Calculations on B20 rhodium monosilicide in P2_13 with r2SCAN yield an average Bader volume per Rh atom of 15.4 Å³ and an average Bader volume per Si atom of 10.2 Å³.
With r2SCAN, we obtain for Li2CrOsO6 in P2_1/c a net magnetization of 0.0 μB/atom.
Calculations on Zr3TaTe8 in R-3m with r²SCAN+rVV10 yield an ε2^inter(3 eV) of 5.6 and an ε2^inter(5 eV) of 9.8.
Calculations on Sr3Pd2Bi4 in C2/m with r²SCAN+rVV10 yield an enthalpy of formation of -0.7 eV atom⁻¹.
With r²SCAN+rVV10, we obtain for NOCl (Tilden's reagent) in P2_1/c an electron mass 6° off the c-axis of 2.5 m0, an effective electron mass in the b direction of 4.3 m0 and an electron eff. mass (6° off the (100) normal) of 6.8 m0.
Calculations on SrBi in C2/m with r²SCAN+rVV10 yield a Sr 4d projected DOS at the Fermi level (states/eV per Sr atom) of 0.12, a Bi 6s projected DOS at the Fermi level (states/eV per Bi atom) of 0.015 and a Bi 6p projected DOS at the Fermi level (states/eV per Bi atom) of 0.26.
Calculations on LiMgRhH6 in P-43m with r²SCAN shifted to the HSE06 gap yield a direct optical absorption onset E_onset at 10 μm⁻¹ of 5.26 eV, a direct absorption coefficient at 589 nm of 0.00 per μm and an ideal solar conversion efficiency of a 0.5 micron thick PV cell without phonon-assisted absorption of 0.0 %.
Calculations on Mg2GaVN4 in Pmn2_1 with r2SCAN yield an electron occupation of the 2p subshell per nitrogen atom of 4.4 and an occupied N 2p band center relative to the valence band maximum of -2.08 eV.
With r2SCAN, we obtain for ScTiAl6 in P4/mmm a CIE L* of 80, a color coordinate a* of -3, a b* (CIELAB color) of 1 and a chroma C* of 3.
With r²SCAN+U shifted to the HSE06 gap, we obtain for FeNb2O6 (ferrous niobate) in P4_2/mnm a calculated absorption edge offset above Eg of 0.49 eV, a direct optical absorption onset E_onset at 10 μm⁻¹ of 3.02 eV, a direct absorption coefficient at 589 nm of 0.34 per μm and an ideal solar conversion efficiency of a 0.5 micron thick PV cell without phonon-assisted absorption of 14.4 %.
Calculations on SrS2 (strontium disulfide) in Immm with r²SCAN+rVV10 yield a calculated direct gap Eg^dir of 1.81 eV.
With r²SCAN+rVV10, we obtain for Sr3TeS2 in Immm an effective electron mass in the b direction of 0.33 m0, a conduction-band effective mass along a of 0.46 m0 and an effective mass of electrons along the crystallographic c axis of 0.50 m0.